Computed values

r²SCAN+rVV10//rev-vdW-DF2 gives the reaction RuF5(g) + 4 AlH(CH3)2(g) → RuAl(s) + 2 Al(CH3)2F(g) + AlF3(g) + 4 CH4(g) (remark: this method missed its lab check, putting depositions too far uphill) a ΔE_el for the reaction of -17.05 eV, a Gibbs free energy of reaction at 200 °C and 1 bar partial pressure of each gas of -17.07 eV, a Gibbs free energy of reaction at 300 °C and 1 bar partial pressure of each gas of -17.16 eV and a Gibbs free energy of reaction at 400 °C and 1 bar partial pressure of each gas of -17.24 eV.